Simulation summary

| Compound | Symmetry | System | Theory | Remark | Result |
|---|---|---|---|---|---|
| hydroxylated α-cristobalite SiO2(101) (single silanols, 4.9 OH/nm²) | - | C atom (in C4H10AlO3; bonded to 3 H and C; one of 2 alike) of the adsorbed product of the step O-AlEt2* + O3 → O-AlEt(OOOEt)* (earlier: AlEt3 monomer binds at O-H and loses Et as C2H6), adsorbed at an areal density of 0.61/nm² | PBEsol ΔSCF on r2SCAN+rVV10 geometries | not checked against measurements; the product may have lower forms | carbon 1s core-electron binding energy shift (ΔCEBE) relative to the C site bonded to 3 H and one C in gaseous Al(C2H5)3 -0.45 eV |
| clean Si(100)-p(2×2) with buckled dimers | - | C atom (bonded to 3 H and Si; one of 6 alike) of intact adsorbed SiMe3(NHSiMe3), adsorbed at an areal density of 0.85/nm² | PBEsol ΔSCF on r2SCAN+rVV10 geometries | not checked against measurements; at best metastable, as a reacted form is lower | core-level C 1s binding-energy shift (relative to C bonded to 3 H and Si in gaseous SiMe3(NHSiMe3)) -0.32 eV |
| SiO2 on a 4H-SiC(1-100) substrate | - | C atom (bonded to 1 C at 1.51 Å and 3 Si at 1.94 to 1.98 Å; bonded to the added C; 1.1 Å into the 4H-SiC from the interface) at interstitial C (charge +1; spin moment 1 μB; 0.9 Å into the 4H-SiC from the interface) in a stack | r2SCAN ΔSCF on HSE06 geometries | atoms' shifts narrowly missed their lab check; one small model of the interface; the mean of any spin-split line; includes a wider rearrangement of the stack; atoms move off their sites | ΔBE (C 1s, same atom, with defect minus without) 1.56 eV |
| OH-terminated β-Ga2O3(010) with 5.8 terminal and 5.8 bridging hydroxyls per nm² | - | C atom (in C4H10GaO3; bonded to 2 H, O and C) of the adsorbed product of the step O-GaEt2* + O3 → O-GaEt(CH2CH2-OOOH)* (earlier: GaEt3 binds at O-H and loses Et as C2H6), adsorbed at an areal density of 0.73/nm² | HSE06 ΔSCF on r2SCAN+rVV10 geometries | not checked against measurements; the product may have lower forms | C 1s binding energy shift relative to C bonded to 3 H and C in gas-phase GaEt3 1.24 eV |
| hydroxylated m-ZrO2(001) at a bridging OH coverage of 7.5 nm⁻² | - | C atom (in C7H11HfN; bonded to H, 2 C and Hf; one of 5 alike) of the adsorbed product of the step O-H* + O-Hf(C5H5)(NMe2)2* → (O)2Hf(C5H5)(NMe2)* + HNMe2 (earlier: HfCp(NMe2)3 binds at O-H and loses NMe2 as HNMe2), adsorbed at an areal density of 0.93/nm² | PBEsol ΔSCF on r2SCAN+rVV10 geometries | not checked against measurements; the product may have lower forms | ΔEB(C 1s) vs. C bonded to H, 2 C and Hf in HfCp(NMe2)3(g) -0.28 eV |
| pristine Ta(110) | - | C atom (in C8H13Pt; bonded to 3 C) of reacted Pt(MeCp)Me3 (split into C8H13Pt (on Ta) and CH3 (on Ta)), adsorbed at an areal density of 0.81/nm² | r2SCAN ΔSCF on r2SCAN+rVV10 geometries | not checked against measurements; other products may be lower | core-level C 1s binding-energy shift (relative to C bonded to 3 C and Pt in gaseous Pt(MeCp)Me3, after adding the adsorbate-free surface's work function) -1.50 eV; initial-state part of the C 1s shift (relative to C bonded to 3 C and Pt in gaseous Pt(MeCp)Me3, after adding the adsorbate-free surface's work function) 0.84 eV; final-state (screening) part of the C 1s shift (relative to C bonded to 3 C and Pt in gaseous Pt(MeCp)Me3, after adding the adsorbate-free surface's work function) -2.34 eV |
| OH-terminated m-HfO2(-111) (terminal OH: 2.3 nm⁻², bridging OH: 2.3 nm⁻²) | - | C atom (bonded to 3 H and C; one of 3 alike) of intact adsorbed tBuCOOH, adsorbed at an areal density of 0.76/nm² | r2SCAN ΔSCF on r2SCAN+rVV10 geometries | not checked against measurements; at best metastable, as a reacted form is lower | core-level C 1s binding-energy shift (relative to C bonded to 3 H and C in gaseous tBuCOOH, a mean over 3 such atoms) -0.67 eV; initial-state part of the C 1s shift (relative to C bonded to 3 H and C in gaseous tBuCOOH, a mean over 3 such atoms) 0.42 eV; final-state (screening) part of the C 1s shift (relative to C bonded to 3 H and C in gaseous tBuCOOH, a mean over 3 such atoms) -1.09 eV |
| α-Al2O3 (0001) (hydroxylated, bridging OH: 15.3 nm⁻²) | - | C atom (in C10H14IrO4; bonded to H and 2 C; C-C 1.40 Å) of the adsorbed product of the step O-H* + Ir(acac)3 → O-Ir(acac)2* + Hacac, adsorbed at an areal density of 0.73/nm² | r2SCAN ΔSCF on r2SCAN+rVV10 geometries | not checked against measurements; the product may have lower forms | core-level C 1s binding-energy shift (relative to C bonded to H and 2 C in gaseous Ir(acac)3) -0.79 eV; initial-state part of the C 1s shift (relative to C bonded to H and 2 C in gaseous Ir(acac)3) -0.07 eV |
| bare TiN(100) surface | - | C atom (bonded to 3 H and Zn; one of 2 alike) of intact adsorbed ZnMe2, adsorbed at an areal density of 0.86/nm² | RPBE ΔSCF on r2SCAN+rVV10 geometries | not checked against measurements; the hole is probably overscreened in this small cell | ΔBE(C 1s) + Φ(adsorbate-free surface), relative to C coordinated to 3 H and one Zn in gaseous ZnMe2 -2.48 eV |
| (0001) face of ruthenium with 25% of its hcp hollows filled by oxygen in a 2×2 superstructure | - | C atom (bonded to 3 H and C; one of 2 alike) of intact adsorbed iPrOH, adsorbed at an areal density of 0.99/nm² | RPBE ΔSCF on r2SCAN+rVV10 geometries | not checked against measurements; the hole is probably overscreened in this small cell | core-level C 1s binding-energy shift (relative to C bonded to 3 H and C in gaseous iPrOH, a mean over 2 such atoms, after adding the adsorbate-free surface's work function) -0.34 eV |
| 4H-SiC | P63mc | Al on Si's site next to F on C's site, 4H polytype, charge +2, on the C site with 4 Si at 1.89 Å and the Si site with 4 C at 1.89 to 1.90 Å, atom: C with 3 Si at 1.85 to 1.88 Å and 1 Al at 1.93 Å, 1.9 Å from the defect | HSE06 ΔSCF on r2SCAN geometries | such values missed their lab check | ΔEB(C 1s) relative to the same site in the perfect lattice 0.22 eV; C 1s BE shift referenced to the mean over C sites in the pristine host 0.24 eV |
| Mo(110)-(2×1)-O (θ = 1/2, 3-fold hollow sites) | - | C atom (in C4H10N; bonded to 3 H and C; C-C 1.51 Å) of reacted Hf(NEt2)4 (split into C12H30HfN3 (on O) and C4H10N (on Mo)), adsorbed at an areal density of 0.55/nm² | r2SCAN ΔSCF on r2SCAN+rVV10 geometries | not checked against measurements; other products may be lower | core-level C 1s binding-energy shift (relative to C bonded to 3 H and C in gaseous Hf(NEt2)4, after adding the adsorbate-free surface's work function) -0.42 eV; initial-state part of the C 1s shift (relative to C bonded to 3 H and C in gaseous Hf(NEt2)4, after adding the adsorbate-free surface's work function) 1.85 eV; final-state (screening) part of the C 1s shift (relative to C bonded to 3 H and C in gaseous Hf(NEt2)4, after adding the adsorbate-free surface's work function) -2.27 eV |